Calculated properties

crystal & system & theory & remark & 298 K reaction enthalpy [eV] \\
\hline
Mo(CH$_2$CHCH$_2$)$_4$/CH$_3$CH(CH$_3$)OH process for Mo, Mo(CH$_2$CHCH$_2$)$_4$(g) + 2 CH$_3$CH(CH$_3$)OH(g) → Mo(s) + 2 CH$_3$C(CH$_3$)O(g) + 4 CH$_3$CHCH$_2$(g) & - & ωB97M-V with measured sublimation enthalpies & this method missed its lab check & -1.92 \\
reaction 1/2 [RuF5]2(g) + 5/2 H2(g) → Ru(s) + 5 HF(g) & - & ωB97M(2) with measured sublimation enthalpies & the same calculation in ωB97M-V missed its lab check & -4.51 \\
reaction Ir(C2H4)2Cp(g) + 37/4 O2(g) → Ir(s) + C2H4(g) + 7 CO2(g) + 9/2 H2O(g) & - & CCSD(T) with measured sublimation enthalpies & - & -41.78 \\
reaction Rh(cod)Cp(g) + 1/2 CH3CH(CH3)OH(g) → Rh(s) + cod(g) + CpH(g) + 1/2 CH3C(CH3)O(g) & cod: 1,5-cyclooctadiene & ωB97M(2) with measured sublimation enthalpies & the same calculation in ωB97M-V missed its lab check & 0.89 \\